Task: estimate the rev-vdW-DF2 result for the Si2H6/RuAl(110) adsorption system with a bare substrate (coverage 1.00 per nm², reacted: split into 2 × SiH (on Ru) and 4 × H (on Ru), 4 Si-H and 1 Si-Si bonds opened).
Answer: minimum Si-Ru distance between adsorbate Si and surface Ru 2.28 Å